Computed values

Formula  Symmetry  Functional  C33 [GPa]  C44 [GPa]  Poisson's ratio (Hill)
Hf5Zr2N7  I4/mmm  PBEsol  633.8  128.5  0.245